DFT results

r2SCAN+D3 gives amorphous Ga13Si7Se80 (remark: a learned potential made the glass) a calculated gap without tail states of 1.36 eV.